DFT results

[scalar-relativistic r²SCAN] an isolated pair of neutral Re and Hg atoms, lowest electronic state found, spin-unrestricted: expectation value of S² (2.8 Å apart) = 8.79
[r2SCAN] underdense amorphous InGaZnO₄ of density 5.53 g/cm³, O atom (bonded to 3 Ga; to 3 Ga and 1 Zn without the defect; 2.98 Å from the defect) at interstitial H (charge -1; as H on metal; nearest metals Zn at 1.7 Å, In at 1.9 Å, Ga at 3.1 Å, Ga at 3.4 Å and Zn at 3.4 Å) (remark: such values missed their lab check; a learned potential made the glass; usually not the lowest form at this charge): quadrupole coupling C_Q of ¹⁷O = 4.72 MHz, field-gradient asymmetry η = 0.11
[DD-PBE0 on HSE06 geometries] α-quartz SiO₂ (space group P3₂21), Ir_{Si} center, charge -3, spin 1, about C1 symmetry, nucleus: O with 2 Si at 1.58 to 1.68 Å, 3.23 Å from the atom with the most spin (remark: the ground state is unsure): isotropic ¹⁷O hyperfine coupling a = -7.70 MHz, axial ¹⁷O hyperfine coupling b (A∥ = a + 2b) = -1.13 MHz, quadrupole coupling eQVzz/h of ¹⁷O = -5.38 MHz, net spin on the atom (in its Voronoi cell) = 0.019 electrons
[rev-vdW-DF2] dissociation of adsorbed Al(CH₃)ClI into Al(CH₃)Cl* and I* on Al-terminated θ-CuAl₂(001) (remark: this method missed its lab check): activation barrier from the adsorbed reactant = 0.19 eV, energy of the transition state relative to the gas-phase reactant = -1.63 eV
[r²SCAN+rVV10] β-Si3N4(0001) with 6.0 OH and 6.0 NH per nm², MoOF4 adsorbed, 1.50 nm² cell (remark: includes a surface proton's move; the slab has a lower form): change in the cell's dipole moment on adsorption (positive if its positive end points outward) = -0.20 e Å, zero-point correction to the adsorption energy = 0.02 eV, harmonic entropy of adsorption (250 °C, 1 bar) = -175 J/(mol K)
[HSE06 on r²SCAN geometries] amorphous In-Ga-Zn oxide (In:Ga:Zn = 1:1:4), O atom (bonded to 1 In and 3 Zn; 3.32 Å from the defect) at interstitial H (charge -1; as a hydroxyl; nearest metals Zn at 2.3 Å, In at 2.6 Å, Ga at 2.7 Å, In at 2.8 Å and Ga at 2.8 Å) (remark: such values missed their lab check; a learned potential made the glass; it may ionize in a larger cell; metals trap two of the electrons, and in HSE06 such forms are almost never as stable as charge +1): quadrupole coupling C_Q of ¹⁷O = -2.89 MHz
[r²SCAN+rVV10] clean Ir(111), H2 adsorbed, lateral cell area: 1.02 nm²: shortest distance from the molecule's H to the surface's Ir = 3.02 Å, net Bader charge of the adsorbed molecule = -0.01 e
[CCSD(T)//ωB97X-D3(BJ)] dissociative electron attachment to gas-phase LaCl₃(NH₃) yielding LaCl₂(NH₃)⁻ + Cl (remark: not checked against measurements): thermochemical threshold energy at 0 K = 4.49 eV
[HSE06] Mg-Ti co-doped wurtzite AlN with 8.33% Mg and 8.33% Ti on the cation sites, fully relaxed, single Al₄₀Mg₄Ti₄N₄₈ SQS, single domain (remark: the same calculation in r2SCAN+rVV10 missed its lab check): piezoelectric constant d33 = 8.2 pm/V, piezoelectric constant d31 = -3.0 pm/V, piezoelectric constant d15 = -2.3 pm/V, piezoelectric constant d33,f of a clamped film (along c) = 5.94 pm/V
[optB86b-vdW on r²SCAN geometries] Zr (space group P6₃/mmc), Ru in solid solution (remark: the same calculation in r2SCAN missed its lab check on differences between solutes): equilibrium activation energy of diffusion by vacancies, from its most stable site = 2.79 eV
[r²SCAN+rVV10] SnF₄(001) surface, reaction Sn* + 4 F* + 4 CH4(g) → Sn vacancy + Sn(CH3)4(g) + 4 HF(g) at a top Sn atom (originally bonded to 6 F), lateral cell area of 1.65 nm² (remark: this method missed its lab check on which materials etch): overall reaction energy per atom removed = 7.90 eV
[r²SCAN + T-matrix and Boltzmann transport] zinc-blende InP, Na_{In} center, charge state -2, free-carrier scattering neglected, defect concentration 1 × 10²⁰ cm⁻³ (remark: this method missed its lab check on dopants that give free carriers; the defect's scattering is probably a little low): mean phonon-defect scattering rate from the force-constant change alone (0.5 THz) = 0.18 ns⁻¹, mean phonon-defect scattering rate from the force-constant change alone (1 THz) = 7.7 ns⁻¹, mean phonon-defect scattering rate from the force-constant change alone (1.5 THz) = 110 ns⁻¹, mean phonon-defect scattering rate from the force-constant change alone (2 THz) = 64 ns⁻¹, mean phonon-defect scattering rate from the force-constant change alone (3 THz) = 44 ns⁻¹